Calculated properties

According to r2SCAN on r2SCAN+rVV10 geometries, an O atom (in Cl2HO3Si; bonded to 2 O) of the adsorbed product of the step O-SiHCl2* + O3 → O-SiCl2(OOOH)* (earlier: SiHCl3 binds at O-H and loses Cl as HCl) on (101)-oriented α-cristobalite SiO2 with a single-silanol surface concentration of 4.9 × 10¹⁴ cm⁻² (coverage 0.61 × 10¹⁴ cm⁻²) (remark: the product may have lower forms) has a ground-state Bader charge of O of -0.04 e. At the r²SCAN level, an O atom (bonded to 2 Ga and 2 Zn; 3.16 Å from the defect) at an O vacancy holding two H (charge +2; as one H on metal and a hydroxyl; the missing O was bonded to 2 Ga and 1 Zn; nearest metals Ga at 1.5 Å, Zn at 2.4 Å, Ga at 2.5 Å, Zn at 3.1 Å and Zn at 3.3 Å) in amorphous gallium-zinc oxide (1:1 Ga:Zn) (remark: such values missed their lab check; a learned potential made the glass) shows a ¹⁷O QCC (C_Q) of -2.84 MHz and an electric field gradient asymmetry parameter of 0.28. According to LAK on r2SCAN geometries, an O atom (neighbours Ga at 1.98 Å (which has 4 O), Zn at 2.03 Å (4 O), Zn at 2.09 Å (4 O), Zn at 2.09 Å (4 O); 2.44 Å from the defect) at an O vacancy holding two H (charge +1; as H2; the missing O was bonded to 2 Ga and 2 Zn; nearest metals Ga at 2.2 Å, Ga at 2.3 Å, Zn at 2.3 Å, Zn at 2.4 Å and Zn at 3.4 Å) in amorphous gallium-zinc oxide (2:1 Ga:Zn) (remark: a learned potential made the glass; this form is never the stable one in HSE06) has a s-channel spin population in the atom's projector augmented-wave sphere of 0.006 electrons and an α minus β p-electron population in the atom's PAW sphere of 0.046 electrons. According to r²SCAN, Si on Ga's site next to interstitial O in β-Ga2O3 in C2/m (charge +1, at a 4-fold site of Ga and a 3-fold site of O, Cs symmetry, local vibrational mode: the highest of 5, mainly a stretch of O-O) (remark: its lab check passed, but had no case like this) has a harmonic frequency of 1060 cm⁻¹, a harmonic frequency with the defect's ²⁸Si replaced by ³⁰Si of 1059 cm⁻¹, a harmonic wavenumber after ¹⁶O → ¹⁸O isotopic substitution of the defect's oxygen of 1033 cm⁻¹ and a harmonic wavenumber after ¹⁶O → ¹⁸O isotope substitution at an O site 1.43 Å from the defect O atom of 1031 cm⁻¹.